First-principles data

LDA gives a sheet of NiO (+1.5% biaxial strain in its plane) a theoretical band gap of 0.00 eV.
PBEsol gives NbTa₃Li₂Ag₂O₁₂ (R3) (-1.6% (0001) biaxial strain) a length of lattice vector a of 5.254 Å, a lattice parameter c of 28.09 Å, a ρ of 7.842 g/cm3, an average nearest-neighbor distance of 1.976 Å, a shortest Li–X distance (X in the first shell) of 2.099 Å and a distance from Li to its farthest first-shell neighbor of 2.251 Å.